Calculations on HgZn2Se3 (Cc) with PBEsol yield a mh* (harmonic average over directions) of 0.103 m_0, an arithmetic mean of the Voigt and Reuss shear moduli of 23.03 GPa, an E_Hill of 61.26 GPa, a νH of 0.330, an aggregate compressional wave velocity VP of 3.743 km/s and an aggregate shear-wave velocity VS of 1.885 km/s.